DFT results

## Sr2MnO3Cl (space group P4/nmm), (100) surface, 3.9 Å film
DFT-LDA results
density of states within about 0.2 eV of the Fermi energy: 0.222 states/eV per atom
spin polarization P close to the Fermi level: 100 %
highest spin magnetic moment among all atomic sites: 3.536 μ_B

## Ag5Sn (space group C2/m, #12)
TPSS results
reflectance at 589 nm: 74.73 %
n(589 nm): 1.488
imaginary refractive index (589 nm): 4.167
n(193 nm): 1.070
imaginary refractive index (193 nm): 1.456

## La3NbO7 (space group Cmcm, #63)
GGA-PBEsol results
enthalpy of formation: -3.41 eV atom⁻¹

## CuMn2InSe4 (space group I-42m, #121), O_{i}^{×}, 32-atom cell
DFT-LDA results
net spin magnetization integrated over the cell: 0.000 μ_B
highest spin magnetic moment among all atomic sites: 4.414 μ_B

## Ca4GeTe3S2 (space group P1)
HSE results
lowest photon energy hν with α ≥ 10 μm⁻¹: 3.258 eV
reflectance at 589 nm: 21.87 %
imaginary refractive index (589 nm): 0.000
n(193 nm): 1.980
imaginary refractive index (193 nm): 1.861

## WMoS3Se (space group P2/m, #10), 2D form, 1 layer
TM results
remark: doubtful
VBM depth below vacuum: 5.47 eV

## Ba3SiO5 (space group I4/mcm), Zn substituting for Si, 1 in 4
HSE results
substitution energy: 9.67 eV

## Ba2AuCu (space group Amm2, #38), V_{Au}^{×}, 24-atom cell
r²SCAN results
greatest distance moved by any host atom: 0.275 Å

## Al3GaS4Se2 (space group Cm)
r²SCAN results
calculated density: 2.953 g/cm3
mean nearest-neighbor separation: 2.289 Å
unit-cell parameter a: 12.48 Å
lattice constant b: 6.856 Å
cell length c: 6.873 Å
β (conventional cell): 123.3 °

## HfPd8Al2 (0 0 1) surface (space group Immm, #71), 18.2 Å film
GGA-PBEsol results
work function: 4.81 eV

## La3InO3 (space group C2/m, #12), V_{La}^{×} (site 1 of 3), 28-atom cell, from the pure elements
r²SCAN results
energy of formation: 3.12 eV

## Ga2AlNP2 (space group I-4m2, #119)
r²SCAN results
calculated maximum gap around the Fermi energy: 1.047 eV
calculated energy separation between the highest filled and lowest empty states: 1.047 eV

## La4PdAg3 (space group Pmm2, #25), La_{i}^{×}, 32-atom cell, from the pure elements
r²SCAN results
energy of formation: 1.49 eV

## Ba2In2Bi2P (0 1 0) surface (space group C2/m, #12), 6.5 Å film
HSE results
calculated band gap Eg: 0.00 eV

## YIr3AlB (space group P63/mmc)
r²SCAN results
bulk modulus: 215 GPa

## CaSc4Zn5 (space group P4/mmm, #123)
GGA-PBEsol results
bulk modulus: 71 GPa